Computed values

[rev-vdW-DF2] solid Al2(C7H16NO2)2(Me)4 (C7H16NO2 has SMILES COCCNCC(C)(C)[O-]), molecular crystal, space group P-1, 2 formula units per primitive cell: shortest intermolecular Al-C contact = 4.39 Å